reactant complex of the gas-phase reaction HfCp2Cl2 + Si(OH)(NH2)3 → Hf(OSi(NH2)3)Cp2Cl + HCl, singlet; second reactant: a molecular model of a silanol on nitride; surface modeled: silicon nitride
functional: ωB97M-V//ωB97X-D3(BJ)
remark: not checked against measurements
enthalpy at 298 K relative to the separated reactants: -35.7 kJ/mol